PET-OMAD-S (machine-learned potential) predicts that Si2 Sn1 (I4/mmm) has a V/N of 19 Å³/atom. r²SCAN gives ordered Ga₀.₅Al₀.₅P (R3m) a polycrystalline shear wave velocity of 4.132 km/s and a Debye temperature derived from elastic moduli of 499.8 K.